DFT results

manganese iron silicide (MnFe6Si) in Cmmm, orthorhombic | r²SCAN | shear modulus μ: 70 GPa | Young's modulus: 183 GPa